{"compound": "Se3Cl2", "space_group": "P21/c", "system": "-2.4% uniaxial strain along [100]", "method": "r2SCAN+D3(BJ)", "longest distance from Se to its first shell of neighbours [Å]": 2.511, "mean transverse strain [%]": 0.508}
{"compound": "GeSc2SeTe3", "space_group": "#44", "system": "-2.4% equibiaxial strain in (001)", "method": "GGA-PBE", "longest distance from Se to its first shell of neighbours [Å]": 2.840, "strain normal to the (001) plane [%]": 1.613}
{"compound": "Fe3Ni3Se8", "space_group": "C2/m", "system": "-4.5% biaxial strain in the (001) plane", "method": "DFT-LDA", "longest distance from Se to its first shell of neighbours [Å]": 2.460, "strain normal to the (001) plane [%]": 4.033}
{"compound": "ReSSe", "space_group": "P-1", "system": "+2% biaxial strain in the (001) plane", "method": "PBE+D3(BJ)", "longest distance from Se to its first shell of neighbours [Å]": 2.649, "strain normal to the (001) plane [%]": -2.179}
{"compound": "ReMoS2Se2", "space_group": "#6", "system": "+2.4% equibiaxial strain in (001)", "method": "PBE+D3(BJ)", "longest distance from Se to its first shell of neighbours [Å]": 2.579, "strain normal to the (001) plane [%]": -1.316}
{"compound": "Sn2Hf2S7Se", "space_group": "#8", "system": "-2% equibiaxial strain in (001)", "method": "GGA-PBEsol", "longest distance from Se to its first shell of neighbours [Å]": 2.697, "strain normal to the (001) plane [%]": 0.855}
{"compound": "InCuSe2", "space_group": "#31", "system": "-2% equibiaxial strain in (010)", "method": "GGA-PBE", "longest distance from Se to its first shell of neighbours [Å]": 2.710, "strain normal to the (010) plane [%]": 1.760}
{"compound": "VPt2Se4Te2", "space_group": "C2/m", "system": "-1.6% uniaxial strain along [010]", "method": "PBE+D3(BJ)", "longest distance from Se to its first shell of neighbours [Å]": 2.563, "mean transverse strain [%]": 0.620}
{"compound": "enargite-type Cu3PSe4", "method": "r2SCAN meta-GGA", "longest distance from Se to its first shell of neighbours [Å]": 2.436}
{"compound": "Mo4S3Se4Te", "space_group": "#8", "system": "uniaxially strained by +0.8% along [010]", "method": "r2SCAN+D3(BJ)", "longest distance from Se to its first shell of neighbours [Å]": 2.534, "mean transverse strain [%]": -0.159}
{"compound": "TiMoSe3Te", "space_group": "#11", "system": "uniaxially strained by +0.5% along [100]", "method": "rev-vdW-DF2", "longest distance from Se to its first shell of neighbours [Å]": 2.583, "mean transverse strain [%]": -0.157}